{"formula": "orthorhombic YNi3Al2", "sg": "Cmmm", "xc": "r²SCAN", "average volume per atom [Å^3/atom]": 14.7}
{"formula": "tetragonal Cu2MoTe4", "sg": "I-4", "xc": "DD-RSH-CAM", "theoretical widest gap in the density of states around E_F [eV]": 0.866, "theoretical energy gap between occupied and unoccupied states [eV]": 0.866}